Calculated properties

When the reaction Si(OH)$_{3}$(OP(O)(OH)$_{2}$) + H$_{2}$O$_{2}$ = H$_{3}$PO$_{4}$ + Si(OH)$_{3}$(OOH) (aqueous, as written) (in pure water, 1 M undissociated molecules, continuum solvation only) is calculated with DLPNO-CCSD(T)/CBS//B3LYP-D4 plus ωB97M-V/SMD solvation (remark: checked against only a few measurements), the Gibbs energy of reaction at 25 °C is 17.0 kJ/mol.
We ran DLPNO-CCSD(T)/CBS//B3LYP-D4 plus ωB97M-V/SMD solvation on the aq. reaction producing PH$_{2}$Br + AlBr(OH)$_{2}$(H$_{2}$O) from Br$_{2}$ + Al(OH)$_{2}$(PH$_{2}$)(H$_{2}$O) (in pure water, 1 M undissociated molecules, continuum solvation only) (remark: checked against only a few measurements) and found that its Gibbs energy of reaction at 25 °C is -242.5 kJ/mol.